First-principles data

[r2SCAN+D3(BJ)] HgBe₃S₂Se₂ in Cmm2 (remark: doubtful: it includes the strain energy of another functional's geometry): E_f = -0.8 eV/atom
[GGA-PBEsol] ordered MgS₀.₈Te₀.₂ in I4̄: K_0 = 52 GPa
[HSE06+D3(BJ)] ZrTe2 in P63mc: atomic volume = 28 Å^3/atom
[MACE-MPA-0 (machine-learned potential)] TiNb₂Mo₃ in Cmmm: lowest q = 0 optical phonon frequency ν_opt (minus sign if imaginary) = 130.8 cm⁻¹